Simulation summary

[r2SCAN+U] MoO(OH) (space group Cmc21): theoretical density = 5.04 g cm⁻³, energy relative to competing phases = 11 meV atom⁻¹
[DFT-r2SCAN] Gd1 La1 Ni2 (space group Amm2): theoretical density = 8.02 g cm⁻³, energy relative to competing phases = 13 meV atom⁻¹, E_coh per atom = 4.59 eV per atom, total DOS at the Fermi energy = 0.73 per eV per atom